Computed values

At the GGA-PBEsol level, MgPbHg2S4 (Cm) shows an E_form of -0.51 eV per atom.

At the r2SCAN meta-GGA level, Ge4Sn (C2/m) shows an E_form of 0.03 eV per atom.

At the DFT-LDA level, Ga4AlSb2As3 (No. 160) (remark: doubtful: it includes the strain energy of another functional's geometry) shows an E_form of -0.20 eV per atom.

According to r2SCAN meta-GGA, WNi3 (P63/mmc) has an E_form of 0.01 eV per atom.

According to SCAN, BiSeO (No. 139) (remark: doubtful: it includes the strain energy of another functional's geometry) has an E_form of -0.74 eV per atom.

At the MS1 level, In6PAs4Sb (P3m1) shows an E_form of -0.20 eV per atom.

At the RPA@r2SCAN level, KNa2Sb (Fm-3m) shows an E_form of -0.59 eV per atom.

At the AM05 level, K2C4N4IBr (No. 12) shows an E_form of 0.07 eV per atom.

At the GGA-PBEsol level, Ga2SiTe (No. 122) shows an E_form of -0.11 eV per atom.

According to r2SCAN meta-GGA, ZrAgGa2 (No. 123) has an E_form of -0.41 eV per atom.

According to DFT-LDA, GaAl3As2Sb2 (No. 156) has an E_form of -0.23 eV per atom.

At the GGA-PBEsol level, Ba3ZnN2O (No. 123) shows an E_form of -1.14 eV per atom.

According to GGA-PBEsol, Au2Sn (No. 140) has an E_form of -0.09 eV per atom.

At the PET-OMAD-S (machine-learned potential) level, PdPt3Zn4 (No. 123) shows an E_form of -0.58 eV per atom.

At the r2SCAN meta-GGA level, CaZrH6 (No. 225) shows an E_form of -0.08 eV per atom.

At the DFT-LDA level, HfPd2Si (No. 194) (remark: doubtful: it includes the strain energy of another functional's geometry) shows an E_form of -0.80 eV per atom.